AlC₄CuN₄ [#215]; DFT-HSE06; calculated Eg 4.46 eV
galena (PbS); TASK; calculated Eg 1.44 eV [experimental value: band gap = 0.41 eV (bulk)]
HfSe₃SnTe [#156]; DFT-HSE06; calculated Eg 0.00 eV
Al₂GaSb₃ [#119]; DFT-HSE06; calculated Eg 1.40 eV
NaSe [#160]; HSEsol; calculated Eg 1.28 eV
GeTi [#11]; DFT (LDA); calculated Eg 0.00 eV
Mg2Cd4S3Se3 [P3m1], +2% biaxial strain in the (0001) plane, other dimensions held; DFT-HSE06; calculated Eg 2.00 eV
HfNiP [#187]; PBEsol+DMFT; calculated Eg 0.00 eV
AlCdInSe₃Te [#1], ε_[100] = +2.4%, uniaxial; HISS; calculated Eg 2.47 eV
BGaNP [#156], under 4 GPa; DFT-PBEsol; calculated Eg 0.52 eV
BaHfP₂Rh [#22]; HSE12; calculated Eg 0.00 eV
CuAgSn8 [C222]; DFT-HSE06; calculated Eg 0.00 eV